Simulation summary

Task: estimate the r²SCAN result for interstitial Fe in wurtzite ZnO (space group P63mc) (charge +3, 5 unpaired electrons).
Answer: minimum principal value of the onsite force-constant tensor Φii of the iron atom 13.1 eV/Å², intermediate principal on-site spring constant k_mid of iron 17.7 eV/Å² and largest eigenvalue of the on-site force-constant matrix of Fe 29.0 eV/Å²

Task: estimate the r²SCAN result for interstitial Fe in monoclinic HfO2 (space group P21/c) (charge +2, 2 unpaired electrons).
Answer: minimum principal value of the onsite force-constant tensor Φii of the iron atom 7.6 eV/Å², intermediate principal on-site spring constant k_mid of iron 32.5 eV/Å² and largest eigenvalue of the on-site force-constant matrix of Fe 34.5 eV/Å²